Computed values

Formula, Case, Functional, Remark, Initial-state Ga 1s core-level binding energy shift relative to the Ga average in the defect-free film [eV], "ΔEB(Ga 1s, initial state) with respect to the same site in the defect-free cell [eV]"
amorphous form of Ga2O3, "Ga atom (bonded to 5 O; 3.97 Å from the defect) at an O vacancy holding two H (charge +2; as one H on metal and a hydroxyl; the missing O was bonded to 3 Ga; nearest metals Ga at 1.8 Å, Ga at 1.8 Å, Ga at 2.3 Å, Ga at 2.9 Å and Ga at 3.3 Å)", DFT-r2SCAN, "not checked against measurements; a learned potential made the glass; without the cell's charged background, about 0.2 eV higher per unit of positive charge; with the core hole its sign may differ", 0.15, 0.23
amorphous In-Ga-Zn oxide (In:Ga:Zn = 1:4:1), "Ga atom (bonded to 5 O; 2.66 Å from the defect) at interstitial H (charge -1; as a hydroxyl; nearest metals Ga at 2.4 Å, In at 2.4 Å, Ga at 2.5 Å, Zn at 2.6 Å and Ga at 2.7 Å)", DFT-r2SCAN, "not checked against measurements; a learned potential made the glass; metals trap two of the electrons, and in HSE06 such forms are almost never as stable as charge +1; without the cell's charged background, about 0.2 eV higher per unit of positive charge; with the core hole its sign may differ", 0.07, 0.14
amorphous indium-gallium oxide (1:5 In:Ga), "Ga atom (bonded to 4 O; to 5 O without the defect; 3.43 Å from the defect) at an O vacancy (charge +2; the missing O was bonded to 1 In and 2 Ga; nearest metals Ga at 2.4 Å, Ga at 2.6 Å, In at 2.6 Å, In at 3.0 Å and Ga at 3.1 Å)", DFT-r2SCAN, "not checked against measurements; a learned potential made the glass; includes a lasting rearrangement of the glass; without the cell's charged background, about 0.2 eV higher per unit of positive charge; with the core hole its sign may differ", 0.39, 0.41